Computed values

| crystal | symmetry | system | functional | remark | E$_{surf}$ [J/m2] | lab value |
|---|---|---|---|---|---|---|
| ScInS3 | Cm | (010) surface, 7.6 Å film | LDA | doubtful: it includes the strain energy of another functional's geometry | 0.64 | - |
| MnFeCo2 | Immm | (010) surface, 4.1 Å film | PBE | - | 2.10 | - |
| wurtzite InSb | P63mc | (10-10) surface, 11.9 Å film | LDA | doubtful: it includes the strain energy of another functional's geometry | 0.44 | - |
| alpha-PbF2 | Pnma | (001) surface, 11.5 Å film | CHGNet 0.3.0 (machine-learned potential) | - | 0.16 | - |
| cubic niobium carbide(110) surface | F$\bar{4}$3m | 10.2 Å thick film | r2SCAN | doubtful: it includes the strain energy of another functional's geometry | 2.13 | NbC (Fm-3m): mean surface energy 2.35 J/m² |
| CeAgSb2 | P4/nmm | (100) surface, 8.7 Å film | PBEsol | - | 1.09 | - |
| tetragonal C$_2$TaV(110) surface | P4/mmm | 6.5 Å thick film | PBEsol | doubtful: it includes the strain energy of another functional's geometry | 1.80 | - |
| tetragonal tungsten digermanide(100) surface | I4/mmm | 8.3 Å thick film | PBEsol | - | 2.17 | - |